{"compound": "α-cristobalite SiO2(101) with 4.9 single silanols per nm²", "system": "B atom (in a molecule with no bond to the surface; bonded to 3 N) of intact adsorbed B(NMe2)3, coverage 0.61 per nm²", "method": "r²SCAN ΔSCF on r²SCAN+rVV10 geometries", "remark": "its lab check passed, but had no case like this", "B 1s binding energy (referenced to the vacuum level of the adsorbate-free surface, calibrated to one measured line) [eV]": 196.15}
{"compound": "clean m-HfO2(001)", "system": "B atom (in BF2; bonded to 2 F, and to 2 O of the surface) of reacted BF3 (split into BF2 (on Hf and O) and F (on Hf)), 0.95 nm⁻² coverage", "method": "PBEsol ΔSCF on r²SCAN+rVV10 geometries", "remark": "its lab check passed, but had no case like this; the surface is metastable, as it has a lower form; other products may be lower", "B 1s binding energy (referenced to the vacuum level of the adsorbate-free surface, calibrated to one measured line) [eV]": 199.15}
{"compound": "beta-Si3N4 (0001) (clean surface)", "system": "B atom (bonded to 4 H and B; 1.8 Å above the adsorbate-free surface's top heavy atom) of intact adsorbed B2H6, 0.67 nm⁻² coverage", "method": "PBEsol ΔSCF on r²SCAN+rVV10 geometries", "remark": "its lab check passed, but had no case like this; the surface is metastable, as it has a lower form; at best metastable, as a reacted form is lower", "B 1s binding energy (referenced to the vacuum level of the adsorbate-free surface, calibrated to one measured line) [eV]": 196.96}
{"compound": "clean Ge(100)-p(2×2) surface with asymmetric dimers", "system": "B atom (bonded to 3 Cl, and to Ge of the surface) of intact adsorbed BCl3, 0.78 nm⁻² coverage", "method": "PBEsol ΔSCF on r²SCAN+rVV10 geometries", "remark": "its lab check passed, but had no case like this; partly dissociated, with a bond stretched by over 18%; at best metastable, as a reacted form is lower; less sure, as electrons probably drifted into a level that the hole pulls down", "B 1s binding energy (referenced to the vacuum level of the adsorbate-free surface, calibrated to one measured line) [eV]": 196.27}
{"compound": "bare Pt(111)", "system": "B atom (in B2H3; bonded to 2 H and B, and to 2 Pt of the surface; one of 2 alike) of reacted B2H6 (split into B2H3 (on Pt) and 3 × H (on Pt)), coverage 0.94 per nm²", "method": "r²SCAN ΔSCF on r²SCAN+rVV10 geometries", "remark": "its lab check passed, but had no case like this; other products may be lower", "B 1s binding energy (referenced to the Fermi level, calibrated to one measured line) [eV]": 188.79}